hexagonal ordered GaSe$_{0.5}$S$_{0.5}$ [P$\bar{6}$m2, hexagonal] (P$\bar{6}$m2-type order, 0% pairs of dissimilar atoms) was studied in optB88-vdW (remark: doubtful: it includes the strain energy of another functional's geometry), where its energy relative to the P-6m2 order with 33% unlike pairs equals -0.268 meV/atom. Within PET-OMat-S+D3(BJ) (machine-learned potential), In2SeS [P3m1] (P3m1 order with 33% unlike pairs) is found to have an energy relative to the P-6m2 order with 33% unlike pairs of 0.372 meV/atom.